YFe2SiP (I4mm, No. 107) by DFT (r2SCAN) → crystallographic density D_x 6.103 g/cm3, average nearest-neighbor distance ⟨d_NN⟩ 2.368 Å, lattice parameter a 3.871 Å, lattice parameter c 9.428 Å, avg. NN distance at the Y site (18 neighbors) 3.080 Å
MgGeAs2O8 (C2/m, No. 12) by hybrid DFT (HSE06) → crystallographic density D_x 4.537 g/cm3, average nearest-neighbor distance ⟨d_NN⟩ 1.713 Å, lattice parameter a 7.968 Å, b-axis length 5.353 Å, lattice parameter c 6.434 Å, β angle of the conventional unit cell 91.65 deg